Computed values

[r2SCAN] PrOsPO [P4/nmm]: interband ε2 (0.5 eV) = 0.84, interband ε2 (0.75 eV) = 2.9, interband ε2 (1 eV) = 3.6, interband ε2 (1.25 eV) = 3.5, interband ε2 (1.5 eV) = 3.9, interband ε2 (2 eV) = 12
[r2SCAN] Y2Pd6B [Fm-3m]: interband ε2 (3 eV) = 16, interband ε2 (5 eV) = 8.5